Simulation summary

Q: What does RPBE give for the (100) surface of CaGdTl2 (P4/mmm) (remark: on the GdTl side of (100), next to Gd and Tl)?
A: The barrier to splitting gaseous N2 in RPBE is 0.26 eV.

Task: estimate the r2SCAN+rVV10 result for MoTeSe (Pnnm).
Answer: bulk modulus 43 GPa